First-principles data

isolated neutral Co–Co diatomic system, lowest state found, E(AB) − E(A) − E(B) | scalar-relativistic r²SCAN (remark: not checked against measurements; r2SCAN's free Co atom has a configuration that isn't the lowest in CCSD(T)) | interaction energy (1.4 Å apart) 6.051 eV | interaction energy (1.5 Å apart) 2.538 eV | interaction energy (1.6 Å apart) 0.479 eV | interaction energy (1.8 Å apart) -1.460 eV | interaction energy (2 Å apart) -2.026 eV
carbon–technetium neutral-atom pair in isolation, lowest state found, E(AB) − E(A) − E(B) | scalar-relativistic CCSD(T) (remark: not checked against measurements) | interaction energy (0.15 Å apart) 8535.2 eV | interaction energy (0.2 Å apart) 5023.8 eV | interaction energy (0.25 Å apart) 3221.7 eV | interaction energy (0.3 Å apart) 2123.5 eV | interaction energy (0.35 Å apart) 1442.9 eV | interaction energy (0.4 Å apart) 1011.9 eV
carbon–platinum neutral-atom pair in isolation, lowest state found, E(AB) − E(A) − E(B) | scalar-relativistic CCSD(T) (remark: not checked against measurements) | interaction energy (0.2 Å apart) 7372.6 eV | interaction energy (0.25 Å apart) 4535.5 eV | interaction energy (0.3 Å apart) 2967.9 eV | interaction energy (0.35 Å apart) 1999.8 eV | interaction energy (0.4 Å apart) 1385.5 eV | interaction energy (0.45 Å apart) 988.3 eV
an isolated pair of neutral Cu and Y atoms, lowest electronic state found, relative to the separate atoms | scalar-relativistic MP2 (remark: not checked against measurements) | interaction energy (0.8 Å apart) 312.3 eV | interaction energy (1.8 Å apart) 1.631 eV | interaction energy (2 Å apart) -0.422 eV | interaction energy (2.2 Å apart) -1.525 eV
nickel–bismuth neutral-atom pair in isolation, lowest state found, E(AB) − E(A) − E(B) | scalar-relativistic r²SCAN (remark: not checked against measurements) | interaction energy (0.8 Å apart) 504.2 eV | interaction energy (0.9 Å apart) 311.4 eV
an isolated pair of neutral Ga and Te atoms, lowest electronic state found, relative to the separate atoms | scalar-relativistic CCSD(T) (remark: not checked against measurements) | interaction energy (1.4 Å apart) 28.81 eV | interaction energy (1.5 Å apart) 18.08 eV | interaction energy (1.6 Å apart) 10.82 eV | interaction energy (1.8 Å apart) 2.586 eV | interaction energy (2 Å apart) -1.026 eV | interaction energy (2.2 Å apart) -2.386 eV
sodium–potassium neutral-atom pair in isolation, lowest state found, E(AB) − E(A) − E(B) | scalar-relativistic MP2 (remark: not checked against measurements) | interaction energy (1.5 Å apart) 10.06 eV | interaction energy (1.6 Å apart) 6.993 eV | interaction energy (1.8 Å apart) 3.504 eV | interaction energy (2 Å apart) 1.839 eV | interaction energy (2.2 Å apart) 0.956 eV | interaction energy (2.4 Å apart) 0.420 eV
carbon–zinc neutral-atom pair in isolation, lowest state found, E(AB) − E(A) − E(B) | scalar-relativistic CCSD(T) (remark: not checked against measurements) | interaction energy (0.125 Å apart) 8704.7 eV | interaction energy (0.15 Å apart) 6293.7 eV | interaction energy (0.2 Å apart) 3565.1 eV | interaction energy (0.25 Å apart) 2200.6 eV | interaction energy (0.3 Å apart) 1460.2 eV | interaction energy (0.35 Å apart) 1022.7 eV